Simulation summary

| Compound | Space group | Theory | Remark | avg. Fermi velocity v$_F$ [10⁵ m/s] |
|---|---|---|---|---|
| AlGa | P-6m2 | HSE06 | doubtful | 17.32 |